Computed values

1. TeClF₅ (space group P1, no. 1), (102) face: r2SCAN+rVV10 surface formation energy 0.14 J/m²
2. CsZr2N3 (space group P-3m1): r2SCAN ρ 6.32 g cm⁻³, energy relative to competing phases -3 meV atom⁻¹, E_coh per atom 5.83 eV per atom
3. LiBa₄BiTe₃ (space group Pbcm, no. 57): r2SCAN+rVV10 heat of formation -1.72 eV per atom
4. zincblende MgS: r2SCAN+rVV10 modulus of rigidity (G) 21 GPa, Young modulus 56 GPa
5. Si (space group P-3m1, no. 164): r2SCAN maximum local magnetic moment 0.23 μ_B, saturation magnetization 0.00 T, energetic preference for ferromagnetism over the lowest-lying alternative ordering -1 meV per magnetic atom
6. Lu₄Sc₁₁O₂₁ (space group P-1, no. 2): PBEsol modulus of rigidity (G) 99 GPa, Young modulus 252 GPa
7. Cd₂ZnBeSe₄ (space group Pmn2₁, no. 31): the study of doping limits (r2SCAN, against HSE06's band edges) E_F − E_V at the p-type doping limit -0.46 eV, upper limit of the Fermi level under n-type doping, measured down from the CBM -0.14 eV, larger of the n-type and p-type doping limits -0.14 eV
8. MgZnS₂ (space group P3m1, no. 156): HSE06 calculated lowest direct bandgap 3.27 eV, ρ 3.28 g cm⁻³, energy relative to competing phases 96 meV atom⁻¹